{"compound": "TiTa2C3", "space_group": "#164", "system": "Si_C (site 4 of 4), 1 in 24", "method": "r2SCAN meta-GGA", "substitutional energy [eV]": 4.2}
{"compound": "ordered Ba0.5Ca0.5ZnGa", "space_group": "#164", "system": "V_Ba^{0}, 24-atom cell", "method": "TPSS", "average DOS within approximately ±0.4 eV of the Fermi level [states/eV per atom]": 0.531}
{"compound": "GaAl3Ni3", "space_group": "#166", "method": "BLYP", "remark": "doubtful: it includes the strain energy of another functional's geometry", "ΔEf [eV per atom]": -0.5}
{"compound": "GaTi4N2", "space_group": "#63", "system": "Al_Ga, 1 in 6", "method": "r2SCAN meta-GGA", "substitutional energy [eV]": 0.6}
{"compound": "RuO2", "space_group": "#12", "method": "GGA-PBEsol", "average DOS within approximately ±0.4 eV of the Fermi level [states/eV per atom]": 0.639}
{"compound": "AlCr4AgS8", "space_group": "#216", "method": "r2SCAN meta-GGA", "remark": "not the ground state", "lattice constant a [Å]": 10.10}
{"compound": "NiPdCo3", "space_group": "#160", "system": "(11-20)-oriented surface, 6.4 Å film", "method": "EAM (force field)", "surface formation energy [J/m^2]": 2.0}
{"compound": "HgNaCsS2", "space_group": "#67", "method": "r2SCAN+rVV10", "computed largest Eg near the Fermi energy [eV]": 2.750, "computed occupied-unoccupied gap [eV]": 2.750}
{"compound": "Pd2SrSb", "space_group": "#62", "system": "(100)-oriented surface, 11.6 Å film", "method": "HSE06 hybrid DFT", "remark": "doubtful: it includes the strain energy of another functional's geometry", "surface formation energy [J/m^2]": 1.0}
{"compound": "scotlandite (PbSO3)", "method": "revTPSS", "remark": "doubtful: it includes the strain energy of another functional's geometry", "ΔEf [eV per atom]": -1.3, "measured": "PbSO3 (phase not stated): formation enthalpy -669.9 kJ/mol (298 K)"}
{"compound": "Ni5Co4", "space_group": "#139", "system": "(001)-oriented surface, 3.5 Å film", "method": "GGA-PBEsol", "surface formation energy [J/m^2]": 2.8}
{"compound": "La3NbO7", "space_group": "Cmcm", "system": "Sc substituting for La (4-fold site), 1 in 12", "method": "GGA-PBEsol", "lattice constant a [Å]": 11.03, "length of lattice vector b [Å]": 7.562, "unit-cell edge length c [Å]": 7.618, "average distance from the dopant site to its 4 nearest neighbors [Å]": 2.133, "relative change in mean atomic volume [%]": -1.224}